Computed values

## GaAl7 in Fm-3m
r2SCAN results
magnetic moment: 0.00 Bohr magnetons per atom

## Na2CuAlAs2 in Ibam
r2SCAN results
magnetic moment: 0.00 Bohr magnetons per atom

## AcBiBr in Cmcm
vdW-DF3-opt2 results
magnetic moment: 0.00 Bohr magnetons per atom

## Tl4BeO2F2 in C2
r2SCAN results
magnetic moment: 0.00 Bohr magnetons per atom

## gold(III) phosphate in C2/c
vdW-DF3-opt2 results
magnetic moment: 0.00 Bohr magnetons per atom

## α-B in R-3m
r2SCAN results
magnetic moment: 0.00 Bohr magnetons per atom

## Pb3O2(SeO4) in P21/m
r2SCAN+rVV10 results
magnetic moment: 0.00 Bohr magnetons per atom

## YTh3 in R-3m
PBEsol results
magnetic moment: 0.00 Bohr magnetons per atom

## Ca(OH)F in Pnma
r2SCAN results
magnetic moment: 0.00 Bohr magnetons per atom

## TcRu2RhB6 in P3m1
r2SCAN results
magnetic moment: 0.00 Bohr magnetons per atom

## YTeCl in Pmmn
r2SCAN+D4 results
magnetic moment: 0.00 Bohr magnetons per atom

## Cs3Ge3SbCl12 in R3m
r2SCAN+rVV10 results
magnetic moment: 0.00 Bohr magnetons per atom

## MgAl2SiAs4 in I-4
r2SCAN+rVV10 results
magnetic moment: 0.00 Bohr magnetons per atom

## NaPd3H2 in I4/mmm
r2SCAN results
magnetic moment: 0.00 Bohr magnetons per atom

## Zr2Re12P7 in P-6
PBEsol results
magnetic moment: 0.00 Bohr magnetons per atom

## PbCr2Se4 in P2/m
r2SCAN+rVV10 results
magnetic moment: 0.86 Bohr magnetons per atom

## KTh2Se4S2 in Immm
r2SCAN+rVV10 results
magnetic moment: 0.00 Bohr magnetons per atom

## vanadyl arsenate in C2/m
r2SCAN+rVV10 results
magnetic moment: 0.00 Bohr magnetons per atom

## orthorhombic tin monosulfide in Pnma
r2SCAN results
magnetic moment: 0.00 Bohr magnetons per atom

## AuTl2As in Cmcm
r2SCAN results
magnetic moment: 0.00 Bohr magnetons per atom

## SrCaPb in P63/mmc
r2SCAN results
magnetic moment: 0.00 Bohr magnetons per atom

## YAuAs2 in P4/nmm
r2SCAN+rVV10 results
magnetic moment: 0.00 Bohr magnetons per atom

## Sr6Pb2SnSe9 in Cm
r2SCAN+rVV10 results
magnetic moment: 0.00 Bohr magnetons per atom

## LuNiSi2P in Cmmm
r2SCAN results
magnetic moment: 0.00 Bohr magnetons per atom

## LiLaI2 in P3m1
r2SCAN+rVV10 results
magnetic moment: 0.00 Bohr magnetons per atom

## TiMoSi in P-62m
r2SCAN results
magnetic moment: 0.00 Bohr magnetons per atom

## NaGaTe2 in Pna21
r2SCAN+rVV10 results
magnetic moment: 0.00 Bohr magnetons per atom

## NaPd3TeCl in I4/mmm
r2SCAN+rVV10 results
magnetic moment: 0.00 Bohr magnetons per atom

## LiTlSe in P4/nmm
HSE06 results
magnetic moment: 0.00 Bohr magnetons per atom

## β-silver telluride
r2SCAN results
magnetic moment: 0.00 Bohr magnetons per atom

## Al2TeS4 in C2/m
r2SCAN+rVV10 results
magnetic moment: 0.00 Bohr magnetons per atom

## YHBr in R-3m
PBE results
magnetic moment: 0.00 Bohr magnetons per atom